According to DFT (PBE), B2 nickel monoaluminide in Pm-3m (on the lattice of IrAl) has a magnetization M of 0.00 Bohr magnetons per atom.
At the rev-vdW-DF2 level, hexagonal MoReS4 in P-6m2 (at 2 GPa) shows a magnetization M of 0.00 Bohr magnetons per atom.
At the DFT (PBEsol) level, rhombohedral Fe3SeO6 in R3 shows a magnetization M of 0.44 Bohr magnetons per atom.
According to vdW-DF, orthorhombic Hf2ZrVO8 in Cmmm (-1.2% biaxial strain in the (001) plane) has a magnetization M of 0.08 Bohr magnetons per atom.